Compound & Symmetry & Theory & Result \\
\hline
CoSe₃Y₄ & P2/c & r2SCAN & shear modulus 43 GPa; Young's modulus 106 GPa \\
AgAsGeSe & R3m & r2SCAN & density 5.61 g/cm³; energy above competing phases 78 meV/atom; cohesive energy 3.12 eV/atom; states at Fermi level 0.11 per eV per atom \\